Computed values

Q: What does r2SCAN ΔSCF on r2SCAN+rVV10 geometries give for a C atom (in C9H23HfN3; bonded to 2 H, N and C; one of 2 alike) of the adsorbed product of the step O-Hf(NEtMe)3* + H → O-Hf(NEtMe)2(NMeCHMe)* + H2 (earlier: Hf(NEtMe)4 binds at O-H and loses NEtMe as HNEtMe) on hydroxylated α-cristobalite SiO2(101) (single silanols, 4.9 OH/nm²) (at a coverage of 0.61/nm²) (remark: its lab check passed, but had no case like this; the product may have lower forms)?
A: The core-level C 1s binding energy (from the vacuum level of the adsorbate-free surface, calibrated to one measured line) is 290.50 eV.

Q: What does PBEsol ΔSCF on r2SCAN+rVV10 geometries give for a C atom (bonded to 3 H and N; one of 4 alike) of intact adsorbed SiMe2(NMe2)2 on bare Ru(0001) slab (at a coverage of 0.99/nm²) (remark: its lab check passed, but had no case like this)?
A: The core-level C 1s binding energy (from the Fermi level, calibrated to one measured line) is 285.61 eV.

Q: What does r2SCAN ΔSCF on r2SCAN+rVV10 geometries give for a C atom (in C3H9Si; bonded to 3 H and Si; one of 3 alike) of reacted SiMe3Cl (split into C3H9Si (on Ir) and Cl (on Ir)) on bare Ir(111) slab (at a coverage of 0.98/nm²) (remark: its lab check passed, but had no case like this; other products may be lower)?
A: The core-level C 1s binding energy (from the Fermi level, calibrated to one measured line) is 282.88 eV.

Q: What does HSE06 ΔSCF on r2SCAN+rVV10 geometries give for a C atom (in C6H20N4Ta; bonded to 3 H and N; one of 6 alike) of the adsorbed product of the step N-Ta(NMe2)4* + NH3 → N-Ta(NH2)(NMe2)3* + HNMe2 (earlier: Ta(NMe2)5 binds at N-H and loses NMe2 as HNMe2) on β-Si3N4(0001) surface with 6.0 NH2 and 6.0 NH groups per nm² (at a coverage of 0.67/nm²) (remark: its lab check passed, but had no case like this; the product may have lower forms)?
A: The core-level C 1s binding energy (from the vacuum level of the adsorbate-free surface, calibrated to one measured line) is 289.81 eV.

Task: estimate the r2SCAN ΔSCF on r2SCAN+rVV10 geometries result for a C atom (bonded to O and Co; one of 2 alike) of intact adsorbed CoCp(CO)2 on amorphous Al2O3 with 7.2 OH groups/nm² (at a coverage of 0.90/nm²) (remark: its lab check passed, but had no case like this; one small patch, and a learned potential made the glass; the surface is metastable, as it has a lower form).
Answer: core-level C 1s binding energy (from the vacuum level of the adsorbate-free surface, calibrated to one measured line) 292.93 eV

Task: estimate the r2SCAN ΔSCF on r2SCAN+rVV10 geometries result for a C atom (bonded to O and W; one of 5 alike) of intact adsorbed W(CO)6 on Mo(110) surface with a 1/2 ML (2×1) oxygen overlayer in threefold sites (at a coverage of 0.89/nm²) (remark: its lab check passed, but had no case like this; at best metastable, as a reacted form is lower; a charge-transfer final state, so the main line may lie higher).
Answer: core-level C 1s binding energy (from the Fermi level, calibrated to one measured line) 285.84 eV

Task: estimate the HSE06 ΔSCF on r2SCAN+rVV10 geometries result for a C atom (in C6H17HfN2O; bonded to 3 H and C; one of 2 alike) of the adsorbed product of the step O-Hf(NEtMe)3* + H2O → O-Hf(NEtMe)2(OH)* + HNEtMe (earlier: Hf(NEtMe)4 binds at O-H and loses NEtMe as HNEtMe) on OH-terminated m-HfO2(001) (7.6 bridging OH nm⁻²) (at a coverage of 0.95/nm²) (remark: its lab check passed, but had no case like this; the product may have lower forms).
Answer: core-level C 1s binding energy (from the vacuum level of the adsorbate-free surface, calibrated to one measured line) 289.56 eV

Task: estimate the PBEsol ΔSCF on r2SCAN+rVV10 geometries result for a C atom (in C5H2F6O2; bonded to 3 F and C; one of 2 alike) of reacted hexafluoroacetylacetone (enol) (inserted into a surface Si-Si bond) on dimerized Si(100) (2×1) fully covered by OH/H pairs, one per dimer, with the OH groups in line along one side of the row (at a coverage of 0.85/nm²) (remark: its lab check passed, but had no case like this; other products may be lower; less sure, as electrons probably drifted into a level that the hole pulls down).
Answer: core-level C 1s binding energy (from the vacuum level of the adsorbate-free surface, calibrated to one measured line) 296.13 eV